Simulation summary

1. LuYInGa [P4mm]: HSE calculated band-gap energy 0.0 eV
2. Zn4Hg2TeSSe4 [C2]: evGW@r²SCAN calculated band-gap energy 1.4 eV
3. Al3CuAs2Se2 [P-4m2]: LDA formation energy -0.5 eV per atom
4. AlMg2Si [Amm2]: r²SCAN V/N 20 Å³/atom